{"formula": "In₂Ga₂AlP₅(010) surface", "sg": "Imm2, no. 44", "case": "slab thickness = 7.9 Å", "xc": "PBEsol", "valence band maximum below the vacuum level [eV]": 5.3}
{"formula": "GaAl₂P₃(010) surface", "sg": "Imm2, no. 44", "case": "slab thickness = 11.6 Å", "xc": "HSE06@PBE", "valence band maximum below the vacuum level [eV]": 6.0}
{"formula": "rock salt NaCl(001) surface", "sg": "Fm-3m, no. 225", "case": "slab thickness = 8.4 Å", "xc": "PBE", "valence band maximum below the vacuum level [eV]": 6.7, "measured": "NaCl (Fm-3m): ionisation energy = 8.54 eV (photoelectric threshold)"}
{"formula": "Ga₃PAs₂(11-20) surface", "sg": "P3m1, no. 156", "case": "slab thickness = 3.9 Å", "xc": "PBE0@PBE", "valence band maximum below the vacuum level [eV]": 6.1}
{"formula": "Cr₂Cl₃Br₃", "sg": "R3, no. 146", "case": "nanosheet, 1 layer thick", "xc": "MS2", "remark": "doubtful", "valence band maximum below the vacuum level [eV]": 7.0}
{"formula": "Al2PAs", "sg": "P3m1", "case": "(11-20) surface, 6.0 Å film", "xc": "PBE+D2", "valence band maximum below the vacuum level [eV]": 5.6}
{"formula": "InGaPAs", "sg": "R3m", "case": "(11-20) surface, 8.3 Å film", "xc": "SCAN", "valence band maximum below the vacuum level [eV]": 5.3}
{"formula": "cubic InP(110) surface", "sg": "F-43m, no. 216", "case": "slab thickness = 12.5 Å", "xc": "PBE", "valence band maximum below the vacuum level [eV]": 5.2, "measured": "ionisation energy = 5.68 eV (single crystal, (110) face, photoelectric threshold)"}